Calculated properties

TASK predicts that a near-interface V_As–Cl defect at Al2O3 on the cation-terminated In0.5Ga0.5As(001) surface (2.0 Å into the In0.5Ga0.5As from interface 1, the upper cation-terminated (001) face of In0.5Ga0.5As against Al2O3) (remark: one site in one model; shallow levels aren't counted) has a stable charge state q at EF = EV (In0.5Ga0.5As) of 2 e and a lowest-energy charge state with the Fermi level at the In0.5Ga0.5As CBM of 0.00 e.